Calculated properties

Calculations on the band of the umbrella of CH3 bonded to C (2 modes per cell) at the reacting site after the step O-H* + Hf(MeCp)2Me(OMe) → O-Hf(MeCp)2(OMe)* + CH4 on OH-terminated α-cristobalite SiO2(101) with 4.9 single Si-OH groups per nm² (slab model with a cell area of 1.6 nm²) with PBEsol (remark: not checked against measurements; the product may have lower forms; rough, from few k-points) yield a sum of the two in-plane components of the infrared intensity per cell of 4.5 km/mol.